DFT results

r2SCAN+rVV10 gives the band of the bend of CH bonded to two C and Hf (mixed with the rock of CH3 bonded to N; the 3rd highest in wavenumber of 6 such; 2 modes per cell) at the reacting site after the step O-H* + HfCp(NMe2)3 → O-Hf(C5H5)(NMe2)2* + HNMe2 on α-cristobalite SiO2(101) with 4.9 single silanols per nm² (1.6 nm² cell) (remark: such values missed their lab check in r2SCAN+rVV10; the product may have lower forms) a lowest harmonic normal-mode frequency within the band of 1084 cm⁻¹ and a maximum harmonic wavenumber among the band's modes of 1098 cm⁻¹.